Computed values

Q: What does DFT-PBE give for Si6CSnGe4 (#8)?
A: The average Sn nearest-neighbor distance is 2.583 Å and the average Ge nearest-neighbor distance is 2.321 Å.